Computed values

According to r2SCAN+rVV10, C7H5NO5Sr (space group P-1) has a distance to the next valence band of 0.00 eV.
According to r²SCAN, ZrPtSn (space group F-43m) has a mean electron mass of 0.86 m_e.